the reactant complex of the gas-phase ligand exchange PtF6 + Ga(CH3)3 → Pt(CH3)F5 + Ga(CH3)2F, triplet by ωB97M-V//ωB97X-D3(BJ) (remark: not checked against measurements; strong spin-orbit coupling is left out) → enthalpy relative to the separated reactants at 298 K -332.2 kJ/mol
the product complex of the gas-phase ligand exchange Al(CH3CH(CH3)O)(CH3)2 + SiCl(CH3)3 → Al(CH3)2Cl + Si(CH3)3(OCH(CH3)2), singlet by PBE0-D3(BJ)//ωB97X-D3(BJ) (remark: not checked against measurements) → enthalpy relative to the separated reactants at 298 K -112.6 kJ/mol
the product complex of the gas-phase abstraction Al(CH3)2Cl + O → Al(CH2)(CH3)Cl + OH, triplet by PBE0-D3(BJ)//ωB97X-D3(BJ) (remark: not checked against measurements) → enthalpy relative to the separated reactants at 298 K -228.2 kJ/mol
reactant complex of the gas-phase abstraction Ti(N(CH3)2)2Cl2 + CH3 → Ti(N(CH3)2)2Cl + CH3Cl, spin doublet by PBE0-D3(BJ)//ωB97X-D3(BJ) (remark: not checked against measurements) → enthalpy relative to the separated reactants at 298 K -6.4 kJ/mol
product complex of the gas-phase protolysis Cu(iPr-amd) + H2O2 → Cu(OOH) + HiPr-amd, singlet; HiPr-amd: N,N'-diisopropylacetamidine, iPr-amd: N,N'-diisopropylacetamidinate by ωB97M-V//ωB97X-D3(BJ) (remark: not checked against measurements) → enthalpy relative to the separated reactants at 298 K -159.2 kJ/mol
reactant complex of the gas-phase protolysis MoH2(EtCp)2 + CH3OH → MoH(CH3O)(EtCp)2 + H2, S = 0 by ωB97M-V//ωB97X-D3(BJ) (remark: not checked against measurements) → enthalpy relative to the separated reactants at 298 K -30.8 kJ/mol
intermediate complex in the ligand exchange WHF5 + AlH3 → WH2F4 + AlH2F in the gas phase, on the singlet surface, new bonds made with the old ones still present by PW6B95-D3(BJ)//ωB97X-D3(BJ) (remark: not checked against measurements) → enthalpy relative to the separated reactants at 298 K -176.4 kJ/mol
entrance-channel complex of the gas-phase In(CH3O)(CH3)2 + CH3OH → In(CH3O)2(CH3) + CH4 protolysis, S = 0 by PW6B95-D3(BJ)//ωB97X-D3(BJ) (remark: not checked against measurements) → enthalpy relative to the separated reactants at 298 K -60.8 kJ/mol
reactant complex for gas-phase abstraction from Ta(CH3)3Cl2 by OH to give Ta(CH2)(CH3)2Cl2 and H2O, spin doublet by ωB97M-V//ωB97X-D3(BJ) (remark: not checked against measurements) → enthalpy relative to the separated reactants at 298 K -198.4 kJ/mol
the reactant complex of the gas-phase protolysis HfF4 + CH3C(O)OH → Hf(CH3C(O)O)F3 + HF, singlet by PW6B95-D3(BJ)//ωB97X-D3(BJ) (remark: not checked against measurements) → enthalpy relative to the separated reactants at 298 K -102.2 kJ/mol
reactant complex of the gas-phase protolysis Mo((CH3)3CN)2(N(CH3)2)2 + HCOOH → Mo((CH3)3CN)2(N(CH3)2)(HCOO) + HN(CH3)2, S = 0 by PBE0-D3(BJ)//ωB97X-D3(BJ) (remark: not checked against measurements) → enthalpy relative to the separated reactants at 298 K -47.8 kJ/mol
the reactant complex of the gas-phase oxygen transfer Rh(MeCp) + N2O → RhO(MeCp) + N2, triplet by PBE0-D3(BJ)//ωB97X-D3(BJ) (remark: not checked against measurements) → enthalpy relative to the separated reactants at 298 K -83.4 kJ/mol
product complex for the gas-phase ligand-exchange reaction RuF5 + Al(CH3)2Cl → RuClF4 + Al(CH3)2F, S = 3/2 by PW6B95-D3(BJ)//ωB97X-D3(BJ) (remark: not checked against measurements) → enthalpy relative to the separated reactants at 298 K -240.6 kJ/mol
intermediate complex in the ligand exchange PtCl2(CO)2 + GeH4 → PtHCl(CO)2 + GeH3Cl in the gas phase, singlet state, reacting bonds present: old Pt–Cl and new Pt–H only by PBE0-D3(BJ)//ωB97X-D3(BJ) (remark: not checked against measurements) → enthalpy relative to the separated reactants at 298 K 28.8 kJ/mol
entrance-channel complex of the gas-phase Mo(NH2)3Cl2 + NH3 → Mo(NH2)4Cl + HCl protolysis, spin doublet by r2SCAN-D4//ωB97X-D3(BJ) (remark: not checked against measurements) → enthalpy relative to the separated reactants at 298 K -50.1 kJ/mol
reactant complex of the gas-phase ligand exchange Mo((CH3)3CN)2(N(CH3)2)2 + Al(CH3)3 → Mo((CH3)3CN)2(N(CH3)2)(CH3) + Al(N(CH3)2)(CH3)2, S = 0 by PW6B95-D3(BJ)//ωB97X-D3(BJ) (remark: not checked against measurements) → enthalpy relative to the separated reactants at 298 K -111.9 kJ/mol
prereaction complex for gas-phase formation of RuH(SH)(CO)3 from Ru(CO)3 and H2S by oxidative addition (OA), S = 0 by ωB97M-V//ωB97X-D3(BJ) (remark: not checked against measurements) → enthalpy relative to the separated reactants at 298 K -110.7 kJ/mol
an intermediate of the gas-phase ligand exchange Hf(CH3)Cl3 + Al(CH3)3 → Hf(CH3)2Cl2 + Al(CH3)2Cl, singlet, with both the old and the new bonds by PBE0-D3(BJ)//ωB97X-D3(BJ) (remark: not checked against measurements) → enthalpy relative to the separated reactants at 298 K -62.1 kJ/mol
an intermediate of the gas-phase ligand exchange NbBr5 + Al(N(CH3)2)3 → Nb(N(CH3)2)Br4 + Al(N(CH3)2)2Br, singlet, with both the old and the new bonds by ωB97M-V//ωB97X-D3(BJ) (remark: not checked against measurements) → enthalpy relative to the separated reactants at 298 K -135.9 kJ/mol
product complex for the gas-phase ligand-exchange reaction In(CH3)Cl2 + Al(CH3)3 → In(CH3)2Cl + Al(CH3)2Cl, S = 0 by ωB97M-V//ωB97X-D3(BJ) (remark: not checked against measurements) → enthalpy relative to the separated reactants at 298 K -177.6 kJ/mol
reactant complex of the gas-phase protolysis Ir(acac)(CO)2 + CH3CH(CH3)OH → Ir(CH3CH(CH3)O)(CO)2 + Hacac, singlet; Hacac: acetylacetone (enol), acac: acetylacetonate by ωB97M-V//ωB97X-D3(BJ) (remark: not checked against measurements) → enthalpy relative to the separated reactants at 298 K -25.2 kJ/mol
reaction intermediate along the gas-phase insertion pathway from HfF4 and SiHCl to Hf(SiHClF)F3, on the singlet surface, new bonds made with the old ones still present by PBE0-D3(BJ)//ωB97X-D3(BJ) (remark: not checked against measurements) → enthalpy relative to the separated reactants at 298 K -106.8 kJ/mol
intermediate of the gas-phase silylation Ta((CH3)3CN)(N(CH3)2)3 + SiHCl3 → Ta((CH3)3CN)(N(CH3)2)2(SiCl3) + HN(CH3)2, total spin 0, its only reacting bonds being the reactant-side Ta-N and the product-side H-N by ωB97M-V//ωB97X-D3(BJ) (remark: not checked against measurements) → enthalpy relative to the separated reactants at 298 K -12.9 kJ/mol
the product complex of the gas-phase ligand exchange TaH(CH3)3Cl + AlH3 → TaH2(CH3)3 + AlH2Cl, singlet by ωB97M-V//ωB97X-D3(BJ) (remark: not checked against measurements) → enthalpy relative to the separated reactants at 298 K -166.1 kJ/mol